| Formula | Space group | Case | Functional | Remark | Result |
|---|---|---|---|---|---|
| non-crystalline In-Ga oxide of metal composition In:Ga = 1:2 | - | Ga atom (bonded to 4 O at 1.82 to 1.87 Å), pristine structure from quench run 8 | r²SCAN | such values missed their lab check; a learned potential made the glass; the sign means little, as η is near 1 | NQCC C_Q for Ga-71 -9.2 MHz; quadrupole asymmetry parameter η 0.99 |
| TiB2 | P6/mmm | vacancy-mediated migration of Au, substitutional on the Ti site, paired with V_Ti | r²SCAN | not checked against measurements; an upper bound; activation energies built on it missed their lab check | barrier to migration parallel to the (001) plane 5.22 eV; upper bound on the barrier to 3D long-range migration, Em 8.75 eV; energy of the highest solute–vacancy exchange transition state above the lowest-energy solute–vacancy pair 0.65 eV |
| CH2CHCHC_ads on cobalt (0001) | - | - | r2SCAN+rVV10//rev-vdW-DF2 | the same calculation in rev-vdW-DF2 missed its lab check | formation energy relative to CH4(g) and H2(g) 4.61 eV |
| *CH3CH2OH → *CH2CH2OH + *H on PF3*-precovered Ru(0001), 2.9 PF3* nm⁻² | - | 1.02 nm² of surface per periodic cell | optB88-vdW//rev-vdW-DF2 | the same calculation in rev-vdW-DF2 missed its lab check on clean surfaces' barriers; any barrier to entering the layer is left out | transition-state level on the energy profile, with the gas-phase reactant as zero -0.39 eV |
| wet-chemical oxidation of SiGe by aqueous H2O2 as modeled at the Si-Si bond of the Si(OH)3-Si(SiH3)2GeH3 cluster | - | stepwise oxidation mechanism, 3 additional explicit waters, etchant concentration 1 mol/L | ωB97M-V/C-PCM//B3LYP-D4 | this method missed its lab check; in ωB97M-V/SMD it lies below a neighboring minimum, so is no barrier from that side | ΔG‡(TS1) vs. separated reactants (Si–O formation + H transfer, 25 °C) 74.5 kJ/mol |
| tetragonal (P42/nmc) HfO2 with La on 12.5% of the cation sites, Si on 6.25% of the cation sites and compensating vacancies on 3.12% of the O sites | - | stress-free, one quasi-random Hf26La4Si2O62 cell | HSE | not checked against measurements; the tetragonal cell is distorted, and is tetragonal only on average | ε∞ (mean) 4.24 |
| ruthenium at the coincidence-lattice interface of iridium (111) with the nitrogen-terminated (0001) face of WC-type TaN | - | area per solute 1.02 nm², supercell with 16:13 surface cells, rotation angle 13.9°, in-plane strains in TaN of 2.7% and 2.7% | GGA-PBEsol | the same calculation in r2SCAN missed its lab check; an idealized interface, with no sites tried inside the TaN; the fracture surfaces are metastable | Rice-Wang embrittlement energy per solute atom, signed negative for embrittlers and positive for cohesion enhancers, solute ending up on the TaN fracture surface 1.20 eV |
| additional F atom in a-TaC | - | averaged over cells, tunneling neglected | RPBE + harmonic transition-state theory on rescaled r2SCAN geometries and vibrations | not checked against measurements; a site's energy may be too low, if the glass itself settled; a most stable site has a host atom moved to another place, and a lower one may have been missed; an unconverged hop may be higher; leaves out a cell with no converged saddle; for H in metallic glasses such barriers are mostly above the measured ones; a learned potential made the glass; may be off by several orders of magnitude | common logarithm of the diffusion coefficient D (m² s⁻¹) at 25 °C -59.8; common logarithm of the diffusion coefficient D (m² s⁻¹) at 100 °C -49.2; common logarithm of the diffusion coefficient D (m² s⁻¹) at 400 °C -30.3 |